| Compound | Symmetry | Theory | Result |
|---|---|---|---|
| Ag5BiS4 | Immm | r2SCAN meta-GGA | average volume of silver atoms by Bader partitioning 21.0 Å³; average volume of bismuth atoms by Bader partitioning 21.1 Å³; average volume of sulfur atoms by Bader partitioning 22.5 Å³ |
| monoclinic Au2HgTe2 | C2/m | r²SCAN+rVV10 | average volume of mercury atoms by Bader partitioning 25.3 Å³; average volume of gold atoms by Bader partitioning 28.8 Å³; average volume of tellurium atoms by Bader partitioning 30.8 Å³ |
| orthorhombic InY3Se | Pnma | r²SCAN+rVV10 | average volume of yttrium atoms by Bader partitioning 20.4 Å³; average volume of indium atoms by Bader partitioning 44.4 Å³; average volume of selenium atoms by Bader partitioning 30.6 Å³ |
| CaIn2Sb | I-4m2 | r²SCAN+rVV10 | average volume of calcium atoms by Bader partitioning 14.6 Å³; average volume of indium atoms by Bader partitioning 27.9 Å³; average volume of antimony atoms by Bader partitioning 35.1 Å³ |
| Sr8PdCu2 | C2/m | r²SCAN+rVV10 | average volume of strontium atoms by Bader partitioning 41.3 Å³; average volume of palladium atoms by Bader partitioning 53.0 Å³; average volume of copper atoms by Bader partitioning 43.7 Å³ |
| monoclinic CoBaTeO5 | C2/c | r²SCAN+U | average volume of barium atoms by Bader partitioning 23.3 Å³; average volume of cobalt atoms by Bader partitioning 11.9 Å³; average volume of tellurium atoms by Bader partitioning 8.5 Å³; average volume of oxygen atoms by Bader partitioning 14.4 Å³ |
| monoclinic WRb2Br6 | C2/m | r²SCAN+U+rVV10 | average volume of rubidium atoms by Bader partitioning 28.4 Å³; average volume of tungsten atoms by Bader partitioning 14.3 Å³; average volume of bromine atoms by Bader partitioning 35.9 Å³ |
| NiCu8Zn3 | Pm | r2SCAN meta-GGA | average volume of nickel atoms by Bader partitioning 11.8 Å³; average volume of copper atoms by Bader partitioning 11.8 Å³; average volume of zinc atoms by Bader partitioning 11.9 Å³ |
| monoclinic Mg4Ca5 | C2/m | r2SCAN meta-GGA | average volume of calcium atoms by Bader partitioning 20.0 Å³; average volume of magnesium atoms by Bader partitioning 48.9 Å³ |
| YMn4B4 | P2/c | r2SCAN meta-GGA | average volume of yttrium atoms by Bader partitioning 14.5 Å³; average volume of manganese atoms by Bader partitioning 10.5 Å³; average volume of boron atoms by Bader partitioning 10.6 Å³ |
| SrZn(SeO3)2 | P21/c | r2SCAN meta-GGA | average volume of strontium atoms by Bader partitioning 17.0 Å³; average volume of zinc atoms by Bader partitioning 10.3 Å³; average volume of selenium atoms by Bader partitioning 17.7 Å³; average volume of oxygen atoms by Bader partitioning 15.7 Å³ |
| tetragonal ZnTiHf | P4/mmm | r2SCAN meta-GGA | average volume of hafnium atoms by Bader partitioning 20.3 Å³; average volume of titanium atoms by Bader partitioning 13.2 Å³; average volume of zinc atoms by Bader partitioning 19.9 Å³ |
| monoclinic PaLiCl6 | C2/m | r²SCAN+rVV10 | average volume of lithium atoms by Bader partitioning 3.7 Å³; average volume of protactinium atoms by Bader partitioning 17.5 Å³; average volume of chlorine atoms by Bader partitioning 31.4 Å³ |
| monoclinic Co2Y2La3 | C2/m | r2SCAN meta-GGA | average volume of lanthanum atoms by Bader partitioning 29.5 Å³; average volume of yttrium atoms by Bader partitioning 24.8 Å³; average volume of cobalt atoms by Bader partitioning 29.4 Å³ |
| orthorhombic IrRh2Fe | Cmmm | r2SCAN meta-GGA | average volume of iron atoms by Bader partitioning 10.1 Å³; average volume of rhodium atoms by Bader partitioning 14.3 Å³; average volume of iridium atoms by Bader partitioning 15.6 Å³ |
| triclinic C8H5Cl2NO2S4 | P-1 | r²SCAN+rVV10 | average volume of carbon atoms by Bader partitioning 8.4 Å³; average volume of hydrogen atoms by Bader partitioning 6.5 Å³; average volume of oxygen atoms by Bader partitioning 16.6 Å³; average volume of nitrogen atoms by Bader partitioning 10.5 Å³; average volume of sulfur atoms by Bader partitioning 25.6 Å³; average volume of chlorine atoms by Bader partitioning 28.7 Å³ |
| orthorhombic PbBa2Te3 | Immm | r²SCAN+rVV10 | average volume of barium atoms by Bader partitioning 29.2 Å³; average volume of lead atoms by Bader partitioning 29.8 Å³; average volume of tellurium atoms by Bader partitioning 51.1 Å³ |
| triclinic Co(CH4N2S)2(SCN)2 | P-1 | r²SCAN+rVV10 | average volume of cobalt atoms by Bader partitioning 10.4 Å³; average volume of carbon atoms by Bader partitioning 8.4 Å³; average volume of nitrogen atoms by Bader partitioning 15.7 Å³; average volume of hydrogen atoms by Bader partitioning 3.0 Å³; average volume of sulfur atoms by Bader partitioning 26.9 Å³ |
| triclinic C22H13BrO3 | P-1 | r²SCAN+rVV10 | average volume of carbon atoms by Bader partitioning 9.4 Å³; average volume of hydrogen atoms by Bader partitioning 6.6 Å³; average volume of oxygen atoms by Bader partitioning 18.2 Å³; average volume of bromine atoms by Bader partitioning 35.9 Å³ |
| Cs2BaCeO4 | P2/m | r2SCAN meta-GGA | average volume of cesium atoms by Bader partitioning 32.3 Å³; average volume of barium atoms by Bader partitioning 24.4 Å³; average volume of cerium atoms by Bader partitioning 16.9 Å³; average volume of oxygen atoms by Bader partitioning 16.5 Å³ |
| monoclinic C6H7ClN4O2 | C2/c | r²SCAN+rVV10 | average volume of carbon atoms by Bader partitioning 7.8 Å³; average volume of hydrogen atoms by Bader partitioning 5.7 Å³; average volume of oxygen atoms by Bader partitioning 15.3 Å³; average volume of nitrogen atoms by Bader partitioning 12.2 Å³; average volume of chlorine atoms by Bader partitioning 26.0 Å³ |
| triclinic TiV5P6O24 | P1 | r²SCAN+U | average volume of titanium atoms by Bader partitioning 6.8 Å³; average volume of vanadium atoms by Bader partitioning 8.9 Å³; average volume of phosphorus atoms by Bader partitioning 2.8 Å³; average volume of oxygen atoms by Bader partitioning 15.0 Å³ |
| tetragonal Tc2NbZr | P4/mmm | r2SCAN meta-GGA | average volume of zirconium atoms by Bader partitioning 13.3 Å³; average volume of niobium atoms by Bader partitioning 13.8 Å³; average volume of technetium atoms by Bader partitioning 20.0 Å³ |
| trigonal Ir2InTe3 | P-3m1 | r²SCAN+rVV10 | average volume of indium atoms by Bader partitioning 20.9 Å³; average volume of iridium atoms by Bader partitioning 21.2 Å³; average volume of tellurium atoms by Bader partitioning 26.5 Å³ |